Computed values

When the (100) Sr2HfZrO6 surface in #87 (11.5 Å film) is calculated with r²SCAN, the ionization energy is 6.2 eV.
We ran HSE06@PBE on the (010) Ge3STe2 surface in #8 (8.1 Å film) and found that its ionization energy is 5.0 eV.
We ran GGA-PBEsol on the (0001) beta-Si3N4 surface (5.9 Å film) and found that its ionization energy is 6.2 eV.
When a nanosheet of TaVO5 in #11 (1 layer) is calculated with r²SCAN, the ionization energy is 9.0 eV.
When a sheet of PbSnO2 in P4mm (3 layers) is calculated with r²SCAN+rVV10 (remark: doubtful), the ionization energy is 5.8 eV.
We ran DFT-LDA on a nanosheet of Sb2Te3 in #62 (2 layers) and found that its ionization energy is 4.8 eV.
When the (11-20) SnGe4SeTe4 surface in #160 (6.3 Å film) is calculated with GGA-PBE, the ionization energy is 4.7 eV.
We ran GGA-PBEsol on a nanosheet of Ge4SSe2Te and found that its ionization energy is 4.3 eV.
We ran HSE06@PBE on the (11-20) Cd2PI surface in #156 (10.9 Å film) and found that its ionization energy is 5.4 eV.
When the (11-20) HgZnSeTe surface in #160 (8.5 Å film) is calculated with DFT-LDA, the ionization energy is 5.4 eV.
We ran r²SCAN on the (110) SnS2 surface in #122 (13.6 Å film) and found that its ionization energy is 6.8 eV. Experiment gives SnS2 (P-3m1) an ionisation energy of 6.44 eV (single crystal, 300 K, slight surface contamination, possible band bending, XPS).
We ran HSE06+D3(BJ) on the (110) surface of chalcopyrite CuGaSe2 in I-42d (3.9 Å film) and found that its ionization energy is 6.2 eV.